Simulation summary

GFN1-xTB (tight binding) gives brookite TiO2 [Pbca] (+1.8% shear strain between [001] and [100]) a calculated smallest direct gap of 2.121 eV. Experimentally, unstrained TiO2 (brookite, Pbca) has a band gap of 3.0 eV.